r2SCAN gives Br substituting for F (Br_{F}) (1-fold site) in Cs1 F4 Sb1 [C2] (substitution level 1/16) a mean distance from the doped site to its nearest neighbour of 2.655 Å and a change in volume per atom of 5.897 %.

PBEsol predicts that S substituting for F (S_{F}) (next to 1 Sn) in F6 Pb1 Rb2 Sn1 [R3] (substitution level 1/24) has a mean distance from the doped site to its nearest neighbour of 2.516 Å and a change in volume per atom of 1.653 %.

r2SCAN gives Te substituting for P (Te_{P}) (next to 1 P) in Ba5 P4 [Cmce] (substitution level 1/16) (remark: doubtful: a label or description may not fit the structure that was computed) a mean distance from the doped site to its nearest neighbour of 3.434 Å.

r2SCAN predicts that P substituting for N (P_{N}) (site 1 of 3) in Ba1 Mo1 N4 Sr2 [Pmn2_1] (substitution level 1/16) has a mean distance from the doped site to its nearest neighbour of 2.363 Å and a change in volume per atom of 1.398 %.

r2SCAN gives B substituting for O (B_{O}) in pyrite-type MgO2 (12.5% B substitution) a mean distance from the doped site to its nearest neighbour of 1.313 Å and a change in volume per atom of 12.26 %.

r2SCAN predicts that Zn substituting for N in AgBC4N4 [P-43m] (1 in 16) has a mean distance from the doped site to its nearest neighbour of 1.885 Å and a change in volume per atom of -0.118 %.

r2SCAN gives Se substituting for Cl (6-fold site) in RbCl2 [I4/mmm] (1 in 20) (remark: doubtful: the cell's symmetry or starting geometry may have kept it from a lower structure) a mean distance from the doped site to its nearest neighbour of 2.226 Å.

HSE06 predicts that O substituting for F (O_{F}) in F6 Hg1 Rb1 Sc1 [P312] (2.78% O substitution) (remark: doubtful: the result may have an error that comes from the set-up or the analysis) has a mean distance from the doped site to its nearest neighbour of 2.101 Å.

HSE06 predicts that Cl substituting for S (Cl_{S}) (site 2 of 3) in In1 P1 S3 Se1 [P1] (substitution level 1/18) (remark: doubtful: a label or description may not fit the structure that was computed) has a mean distance from the doped site to its nearest neighbour of 2.381 Å.

HSE06 predicts that As substituting for O (As_{O}) (site 7 of 7) in Mo2 O9 Zn3 [P2_1/m] (substitution level 1/18) has a mean distance from the doped site to its nearest neighbour of 2.409 Å and a change in volume per atom of 3.118 %.

HSE06 predicts that F substituting for O (F_{O}) (site 2 of 3) in Cs2 Li1 Mn1 O4 [Cmc2_1] (substitution level 1/16) (remark: doubtful: a label or description may not fit the structure that was computed) has a mean distance from the doped site to its nearest neighbour of 1.948 Å.

r2SCAN predicts that Te substituting for Cu in 3R beta-CuCNS [R3m] (1 in 8) has a mean distance from the doped site to its nearest neighbour of 2.090 Å and a change in volume per atom of 3.704 %.